Computed values

We ran DFT (r2SCAN) on the (511̄) surface plane of Cr₂MoV₈ (C2/m, no. 12) and found that its workfunction is 4.69 eV.

When CrRbF₅ (Pmc2₁, no. 26) is calculated with r²SCAN+U, the volume per atom is 15.4 A^3/atom.